With ωB97M-V/SMD//B3LYP-D4 with no outer waters, we obtain for aqueous [Pt(OH)5(H2O)]⁻ (octahedral, singlet) a lowest Pt–hydroxide bond order (Wiberg) of 0.45, a maximum Pt–OH Wiberg bond index of 0.60 and a Pt–O(water) Wiberg bond order of 0.27.